According to HSE06, the N_i–As_Si center in 4H-silicon carbide (4H polytype, charge +1, spin 1/2, on the quasi-cubic site of Si, about C1 symmetry, nucleus: C with 4 Si at 1.85 to 1.90 Å, 2.76 Å from the atom with the most spin) has a principal ¹³C hyperfine coupling constant of smallest magnitude of 13.8 MHz, an intermediate-magnitude principal value of the ¹³C hyperfine tensor of 13.9 MHz, a ¹³C hyperfine principal value A_zz (largest in magnitude) of 21.7 MHz and a core-polarization correction to the ¹³C Fermi-contact hyperfine coupling of -2.02 MHz. According to HSE06, the H_i–V_C center in cubic C (carbon) (Fd-3m, No. 227) (charge -1, spin 1, about C3v symmetry, nucleus: C with 4 C at 1.54 to 1.55 Å, 2.44 Å from the atom with the most spin, mean of 6 alike) has a principal ¹³C hyperfine coupling constant of smallest magnitude of 12.3 MHz, an intermediate-magnitude principal value of the ¹³C hyperfine tensor of 12.4 MHz, a ¹³C hyperfine principal value A_zz (largest in magnitude) of 18.3 MHz and a core-polarization correction to the ¹³C Fermi-contact hyperfine coupling of -1.80 MHz.